Calculated properties

r2SCAN predicts that a Be–vacancy defect pair (Be$_{\mathrm{B}}$–Va$_{\mathrm{N}}$) in h-boron nitride [P6$_{3}$/mmc] (using measured cell parameters, net charge +2) (remark: such values missed their lab check, which had only other elements) has a B 1s binding energy shift from the defect-free crystal in the initial-state approximation, for one atom 3.5 Å from the defect centre (lower value of 2 site types at this distance) of 1.77 eV, an initial-state B 1s core-level binding energy shift relative to the pristine crystal for an atom 3.5 Å from the defect center (higher value of 2 inequivalent site types at that distance) of 2.30 eV, an initial-state ΔBE(B 1s) vs. defect-free crystal (single atom at r = 3.6 Å from defect center) of 0.99 eV, an initial-state ΔBE(B 1s) vs. defect-free crystal (single atom at r = 3.8 Å from defect center) of 2.38 eV and an initial-state ΔBE(B 1s) vs. defect-free crystal (single atom at r = 4.1 Å from defect center) of 0.92 eV.
optB88-vdW//rev-vdW-DF2 predicts that NH$_{3}$ overlayer on Rh(100) (A = 1.16 nm²) has an average adsorption energy per adsorbate at a coverage of 0.9 nm⁻² (negative if bound) of -1.16 eV, an average adsorption energy per adsorbate at a coverage of 3.4 nm⁻² (negative if bound) of -0.98 eV, an average adsorption energy per adsorbate at a coverage of 5.2 nm⁻² (negative if bound) of -0.83 eV and an average adsorption energy per adsorbate at a coverage of 6.9 nm⁻² (negative if bound) of -0.70 eV.